Calculations on PtRu3 [Pm-3m] with DFT-LDA (remark: doubtful) yield an energy of mixing from Pt and Ru in the Fm-3m structure of -21.39 meV/atom.